Simulation summary

| Crystal | Symmetry | Case | Theory | Remark | Result |
|---|---|---|---|---|---|
| zincite (ZnO) | - | vacancy–Na defect pair (Va(O)–Na(Zn)), charge 0, spin 1/2, about Cs symmetry, nucleus: Zn with 3 O at 1.93 Å, 3.36 Å from the atom with the most spin | r2SCAN on HSE06 geometries | this charge is never the stable one | C_Q(⁶⁷Zn) 46.2 MHz; local spin population from Voronoi analysis 0.147 electrons |
| InGaZnO₄ | P2/m | Li–Ga defect pair (Li(Zn)–Ga(Zn)), Ga and Zn ordered in rows, charge +1, spin 1/2, about C1 symmetry, nucleus: Zn with 4 O at 1.96 to 2.04 Å, 2.04 Å from the atom with the most spin | DD-PBE0 on HSE06 geometries | - | C_Q(⁶⁷Zn) 14.1 MHz; local spin population from Voronoi analysis -0.002 electrons |
| bixbyite In2O3 | Ia-3 | N on O's site next to Zn on In's site, charge +2, spin 1, on the In site with 6 O at a mean 2.19 Å, about C1 symmetry, nucleus: Zn with 4 O at 1.98 to 2.10 Å and 1 N at 2.21 Å, part of the defect, 2.21 Å from the atom with the most spin | HSE06 | - | C_Q(⁶⁷Zn) 39.9 MHz; asymmetry parameter η 0.40; local spin population from Voronoi analysis 0.027 electrons; s contribution to the site's PAW-sphere spin magnetisation -0.001 electrons; N_p↑ − N_p↓ in the atom's PAW sphere 0.005 electrons; d-projected spin magnetization within the atom's PAW sphere 0.018 electrons |